DFT results

crystal  method  remark  hole barrier [eV]
In (101)/monolayer BiOCl contact  r2SCAN+rVV10 with HSE06 band edges  this method failed a lab check: a barrier's change between two contacts, against spectra  3.85
SrV electrode on a-HfO₂  r2SCAN with HSE06 band edges  a learned potential made the glass; doubtful  4.56
Pt3Ba on amorphous SiO2  r2SCAN with HSE06 band edges  a learned potential made the glass; doubtful  6.12
GaW electrode on a-Al₂O₃  r2SCAN with HSE06 band edges  a learned potential made the glass; doubtful  4.25
Cu electrode on a-Al₂O₃  r2SCAN with HSE06 band edges  a learned potential made the glass; doubtful  4.25
a-La₀.₉Hf₀.₁O₁.₅₅/GaN interface  r2SCAN with hybrid band edges  a learned potential made the glass  0.216
La₃Hf electrode on a-HfSiO₄  r2SCAN with HSE06 band edges  a learned potential made the glass; doubtful  5.12
HfIr on amorphous SiO2  r2SCAN with HSE06 band edges  a learned potential made the glass; doubtful  5.22
Pt₃Ca electrode on a-Al₂O₃  r2SCAN with HSE06 band edges  a learned potential made the glass; doubtful  4.32
a-Sr₀.₇Zr₀.₃O₁.₃/4H-SiC interface  r2SCAN with hybrid band edges  a learned potential made the glass  2.19
W₃Hf electrode on a-ZrO₂  r2SCAN with HSE06 band edges  a learned potential made the glass; doubtful  3.96
Ni₃Ir electrode on a-HfO₂  r2SCAN with HSE06 band edges  a learned potential made the glass; doubtful  3.46
Al₃Au electrode on a-HfO₂  r2SCAN with HSE06 band edges  a learned potential made the glass; doubtful  4.50
Fm-3m GdSb(100) on Fm-3m PbS(100), fit 2  r2SCAN+rVV10 with HSE06 band edges  this method failed a lab check: a barrier's change between two metals on one substrate; 4f levels left out  0.440
InLu electrode on a-Al₂O₃  r2SCAN with HSE06 band edges  a learned potential made the glass; doubtful  4.88
Ni3Hf on amorphous SiO2  r2SCAN with HSE06 band edges  a learned potential made the glass; doubtful  5.06
AgTi on amorphous SiO2  r2SCAN with HSE06 band edges  a learned potential made the glass; doubtful  5.38
NbZr on amorphous Al2O3  r2SCAN with HSE06 band edges  a learned potential made the glass; doubtful  4.58
MgPd electrode on a-SiO₂  r2SCAN with HSE06 band edges  a learned potential made the glass; doubtful  5.73
amorphous Sc0.9Ca0.1O1.45 on 4H-SiC  r2SCAN with hybrid band edges  a learned potential made the glass  2.32
a-MgZrO₃/4H-SiC interface  r2SCAN with hybrid band edges  a learned potential made the glass  2.37
CaTi electrode on a-ZrO₂  r2SCAN with HSE06 band edges  a learned potential made the glass; doubtful  4.35
a-Al₀.₉Pr₀.₁O₁.₅/GaN interface  r2SCAN with hybrid band edges  a learned potential made the glass; 4f levels left out  1.19
MoSb electrode on a-SiO₂  r2SCAN with HSE06 band edges  a learned potential made the glass; doubtful  4.79
CaAg (010)/Bi₂Se₃ (0001) interface  r2SCAN+rVV10 with HSE06 band edges  this method failed a lab check: a barrier's change between two metals on one substrate  0.947
MnRu electrode on a-Al₂O₃  r2SCAN with HSE06 band edges  a learned potential made the glass; doubtful  4.08
CoSr electrode on a-ZrO₂  r2SCAN with HSE06 band edges  a learned potential made the glass; doubtful  4.38
Os on amorphous Al2O3  r2SCAN with HSE06 band edges  a learned potential made the glass; doubtful  3.87
Co₃Al electrode on a-ZrO₂  r2SCAN with HSE06 band edges  a learned potential made the glass; doubtful  3.83
Ta electrode on a-ZrO₂  r2SCAN with HSE06 band edges  a learned potential made the glass; doubtful  3.95
AlZr on amorphous HfSiO4  r2SCAN with HSE06 band edges  a learned potential made the glass; doubtful  4.86
Sc₃Pt electrode on a-SiO₂  r2SCAN with HSE06 band edges  a learned potential made the glass; doubtful  5.98